Calculated properties

DFT-LDA predicts that Sn3S4Se2 (C2/m) (remark: doubtful) has a harmonic average of the effective mass of holes over crystal directions of 0.493 m0. r2SCAN meta-GGA predicts that N_{i}× in Ca5TaN4F2 (Amm2, No. 38) (36-atom cell, from the pure elements) (remark: doubtful: a missing or small moment may come from starting with too little spin, or none) has an energy of formation of -3.0 eV.